Simulation summary

Calculations on electron-impact ion-pair formation from gas-phase AsO2(OH) yielding AsO2⁺ and OH⁻ with ωB97M-V//ωB97X-D3(BJ) (remark: not checked against measurements) yield a 0 K thermochemical limit for the reaction of 11.92 eV.
Calculations on the appearance of Br⁺ from gaseous SbOBr2 under electron impact (co-products: SbOBr + 2 e⁻) with PBE0-D3(BJ)//ωB97X-D3(BJ) (remark: not checked against measurements) yield a 0 K thermochemical limit for the reaction of 13.15 eV.
With CCSD(T)//ωB97X-D3(BJ), we obtain for the appearance of F⁺ from gaseous TaF3Cl2 under electron impact (co-products: TaF2Cl2 + 2 e⁻) (remark: not checked against measurements) a 0 K thermochemical limit for the reaction of 23.06 eV.
Calculations on the gas-phase ion-pair formation e⁻ + NiCp → Ni⁺ + Cp⁻ + e⁻ with B2GP-PLYP-D3(BJ)//ωB97X-D3(BJ) (remark: not checked against measurements) yield a 0 K thermochemical limit for the reaction of 8.70 eV.
With PBE0-D3(BJ)//ωB97X-D3(BJ), we obtain for the gas-phase dissociative electron attachment e⁻ + W(SiMe3)F5 → W(SiMe3)F4 + F⁻ (remark: not checked against measurements) a 0 K thermochemical limit for the reaction of 0.99 eV.
Calculations on the gas-phase ion-pair formation e⁻ + GaHMe → GaH⁺ + CH3⁻ + e⁻ with PBE0-D3(BJ)//ωB97X-D3(BJ) (remark: not checked against measurements) yield a 0 K thermochemical limit for the reaction of 9.95 eV.
With B2GP-PLYP-D3(BJ)//ωB97X-D3(BJ), we obtain for the gas-phase dissociative electron attachment e⁻ + IrCp(N2) → Ir(N2) + Cp⁻ (remark: not checked against measurements) a 0 K thermochemical limit for the reaction of 1.79 eV.
Calculations on Cl⁻ formation via the gas-phase ion-pair process CoCl + e → Cl⁻ + Co⁺ + e with ωB97M-V//ωB97X-D3(BJ) (remark: not checked against measurements; the double hybrid and the other functionals disagree) yield a 0 K thermochemical limit for the reaction of 7.83 eV.
With ωB97M-V//ωB97X-D3(BJ), we obtain for F⁻ production by DEA to gas-phase InOF with InO as the neutral fragment (remark: not checked against measurements) a 0 K thermochemical limit for the reaction of 0.54 eV.
With r²SCAN-D4//ωB97X-D3(BJ), we obtain for the gas-phase dissociative ionization e⁻ + Co(CO)2(NO)(N2) → Co(CO)2(NO) + N2⁺ + 2 e⁻ (remark: not checked against measurements) a 0 K thermochemical limit for the reaction of 16.39 eV.
Calculations on the reaction CF2ClI(g) + e⁻ → CF2I⁻(g) + Cl(g) with CCSD(T)//ωB97X-D3(BJ) (remark: not checked against measurements) yield a 0 K thermochemical limit for the reaction of 0.86 eV.
With PBE0-D3(BJ)//ωB97X-D3(BJ), we obtain for the gas-phase ion-pair formation e⁻ + Zr(NH2)(NMe2) → Zr(NMe2)⁺ (rearranged) + NH2⁻ + e⁻ (remark: not checked against measurements; a ground state's spin is unsure) a 0 K thermochemical limit for the reaction of 9.29 eV.
Calculations on the gas-phase dissociative electron attachment e⁻ + HfCl3(NHtBu) → HfCl3 + NHtBu⁻ with PBE0-D3(BJ)//ωB97X-D3(BJ) (remark: not checked against measurements) yield a 0 K thermochemical limit for the reaction of 3.83 eV.
Calculations on electron-impact polar dissociation of W(C6H6) gas to W⁻ + C6H6⁺ with CCSD(T)//ωB97X-D3(BJ) (remark: not checked against measurements; some of this molecule's thresholds have a large triples correction; a ground state's spin is unsure) yield a 0 K thermochemical limit for the reaction of 10.28 eV.
With r²SCAN-D4//ωB97X-D3(BJ), we obtain for the gas-phase ion-pair formation e⁻ + ZrCl3(OSiH3) → ZrCl2(OSiH3)⁺ + Cl⁻ + e⁻ (remark: not checked against measurements) a 0 K thermochemical limit for the reaction of 8.69 eV.
With ωB97M-V//ωB97X-D3(BJ), we obtain for electron-impact ion-pair formation from gas-phase HfFCl2 giving HfCl2⁺ and F⁻ (remark: not checked against measurements) a 0 K thermochemical limit for the reaction of 10.97 eV.